amorphous In-Ga-Zn oxide (In:Ga:Zn = 3:1:2), O atom (bonded to 2 Ga and 1 Zn at 1.83 to 1.94 Å) (the lower in coupling of 2 such), defect-free, quenched sample 4 by LAK on r2SCAN geometries (remark: such values missed their lab check; a learned potential made the glass) => quadrupole coupling C_Q of ¹⁷O 4.58 MHz
solid Ti2(OiPr)6Cl2, molecular crystal, space group P43212, 4 formula units per primitive cell by rev-vdW-DF2 => mean Ti-Cl bond length 2.335 Å, mean Ti-O bond length 1.907 Å, mean bridged Ti-Ti distance 3.211 Å, shortest intermolecular H-H contact 1.99 Å, shortest intermolecular Cl-H contact 2.82 Å, shortest intermolecular C-H contact 2.88 Å
splitting of chemisorbed Ru(CH2CHCHCH) into a ruthenium adatom and adsorbed CH2CHCHCH on Ru(0001) by rev-vdW-DF2 (remark: this method puts whole depositions too far uphill) => reaction energy (each species adsorbed separately) -0.21 eV
amorphous Si3N4 with 4.3 F and 4.3 NH per nm², band of the Si-F stretch of F bonded to Si (mixed with the Si-N stretch of NH bonded to two Si; motion of the slab's own bonds; the higher in wavenumber of 2 such; 2 modes per cell), 1.2 nm² cell by rev-vdW-DF2 (remark: not checked against measurements; one small patch, and a learned potential made the glass) => infrared intensity (per cell, field normal to the surface) 120 km/mol
4H-SiC (space group No. 186), carbon self-interstitial (C_i), 4H polytype, charge 0, spin 1, about Cs symmetry, nucleus: C with 4 Si at 1.85 to 1.91 Å, 3.75 Å from the atom with the most spin, mean of 4 alike by r2SCAN on HSE06 geometries (remark: in a test radical the isotropic part was over 25% off the all-electron value) => isotropic ¹³C hyperfine coupling a 18.1 MHz, axial ¹³C hyperfine coupling b (A∥ = a + 2b) 1.61 MHz
amorphous form of InGaZnO4, O atom (bonded to 1 In, 1 Ga and 1 Zn; 3.73 Å from the defect) at an O vacancy (charge 0; the missing O was bonded to 1 In and 3 Zn; nearest metals In at 1.5 Å, Zn at 2.0 Å, Zn at 2.1 Å, Zn at 2.2 Å and Ga at 3.9 Å) by LAK on r2SCAN geometries (remark: such values missed their lab check; a learned potential made the glass) => quadrupole coupling C_Q of ¹⁷O 3.23 MHz
MoO(OH)I2* on Mo(110) by RPBE//rev-vdW-DF2 (remark: the same calculation in rev-vdW-DF2 missed its lab check) => formation energy (against Mo(s), HI(g), H2O(g) and H2(g)) -4.36 eV
quartz (SiO2) (space group No. 154), substitutional barium impurity at the silicon site (BaSi) by r2SCAN (remark: the spin is unsure; a lower state may be missing) => unpaired electrons (charge -2) 0.0
gaseous Hf(NHMe)(OMe)3⁻, doublet, anion of: trimethoxo(methylamido)hafnium by ωB97X-D3(BJ) (remark: the ion is at best metastable) => largest O-Hf-O angle 163 degrees
cleavage of the Si–N bond of the silicon nitride cluster model Si(NH2)3-NHSiH3 by H2SO4 in aqueous solution, 3 further explicit waters, etchant at 1 mol/L, its parts already together, associative path by ωB97M-V/SMD//B3LYP-D4 (remark: this method missed its lab check) => Gibbs energy of the fourth transition state relative to the separated reactants (Si-O forms, 25 °C) -72.5 kJ/mol, Gibbs energy of the fourth intermediate relative to the separated reactants (adduct, 25 °C) -129.5 kJ/mol, Gibbs energy of the fifth intermediate relative to the separated reactants (adduct, 25 °C) -74.4 kJ/mol, Gibbs energy of the sixth intermediate relative to the separated reactants (adduct, 25 °C) -91.7 kJ/mol, Gibbs energy of the seventh transition state relative to the separated reactants (Si-N breaks, 25 °C) -74.5 kJ/mol, Gibbs energy of the product complex relative to the separated reactants (25 °C) -119.4 kJ/mol
amorphous oxide with a metal composition of In:Ga:Zn = 1:3:6, O atom (bonded to 1 Ga and 3 Zn; 2.46 Å from the defect) at an O vacancy (charge 0; the missing O was bonded to 1 Ga and 2 Zn; nearest metals Ga at 1.5 Å, Zn at 1.6 Å, Zn at 2.6 Å, Ga at 2.9 Å and Zn at 3.7 Å) by LAK on r2SCAN geometries (remark: such values missed their lab check; a learned potential made the glass; includes a lasting rearrangement of the glass) => quadrupole coupling C_Q of ¹⁷O 1.05 MHz
gas-phase ion-pair formation e⁻ + InHEt → InEt⁺ + H⁻ + e⁻ by B2GP-PLYP-D3(BJ)//ωB97X-D3(BJ) (remark: not checked against measurements) => thermochemical threshold energy at 0 K 7.67 eV
perovskite SrTiO3:Zr (1 Zr_Ti per 4 f.u.), (001) film clamped to the lattice of SrVO3, space group P4, pseudocubic axes a ≤ b, single domain at 0 K and fixed strain by LDA (remark: the same calculation in r2SCAN+rVV10 missed its lab check; for one orientation of the dopants; the cell is polar, so this may be a frozen ferroelectric's response; r2SCAN+rVV10 missed a lab check of how strain shifts anatase's soft mode; omits the quantum motion that keeps real SrTiO3 non-polar) => polarization induced by 1 MV/cm (normal to the film, in the softer sense) 3.61 μC/cm², energy density stored at 1 MV/cm (normal to the film, in the softer sense) 1.81 J/cm³
the aqueous cleavage of the Si-Ge bond of SiH-Ge at a corner of a ten-atom cage cut from silicon and capped with H, as on a (111) face, with Si elsewhere (a cluster model of SiGe) by OH⁻, 3 further explicit waters, etchant at 1 mol/L, direct path with no adduct by r2SCAN-D4/SMD//B3LYP-D4 (remark: this method missed its lab check; ωB97M-V's barriers for Ge and SiGe are far above those from measured etch rates) => Gibbs energy barrier at 25 °C (largest rise from the reactants or any minimum reached first) 49.7 kJ/mol, log10 of the Eyring rate per bond in s⁻¹ (25 °C, 1 mol/L of etchant) 4.1
aqueous half-reaction [VO(OH)3] + H2O + H⁺ + e⁻ ⇌ [VO(OH)2(H2O)2] by r2SCAN-D4/SMD//B3LYP-D4 with 12 explicit outer waters (remark: the method's mean absolute error on like measurements is 0.30 V) => standard reduction potential vs SHE 0.14 V
reaction GeH3(OH)⁺(g) → GeH3⁺(g) + OH(g) by ωB97M-V//ωB97X-D3(BJ) (remark: not checked against measurements) => dissociation energy at 0 K 1.48 eV